LaPd5Al2 (I4/mmm, tetragonal) by r2SCAN meta-GGA → calculated bandgap 0.0 eV
ordered Mg0.75Zn0.25S (Pmn2_1, orthorhombic) by r2SCAN meta-GGA → vertical energy gap from the conduction band edge to the next band up 1.01 eV, minimum splitting between the top two valence bands near the VBM 0.00 eV, minimum eigenvalue of the hole effective-mass tensor 0.88 m_0, hole effective mass in the heaviest direction 2.55 m_0, abs(E_v↑ − E_v↓) 0.00 eV, energy separation to the next band at the valence band maximum 0.05 eV